Calculated properties

According to r2SCAN+rVV10, HgMn2SeTe2 (#8) (remark: not the ground state) has a largest atomic spin magnetic moment of 4.550 μB.

At the HSE06 level, CoK2F2Br2 (#12) (ε_biax = -1% in the (001) plane) shows a largest atomic spin magnetic moment of 2.627 μB, an E_strain of 0.697 meV atom⁻¹ and a mean in-plane stress σ_∥ (positive = tensile) of -0.480 GPa.

According to r2SCAN, InMoO4 (#65) (remark: doubtful: differences from other cells or methods may come from unequal k-meshes, smearings or other settings) has a largest atomic spin magnetic moment of 0.625 μB.

At the SOGGA level, RhBaAsO6 (#149) shows a largest atomic spin magnetic moment of 0.990 μB.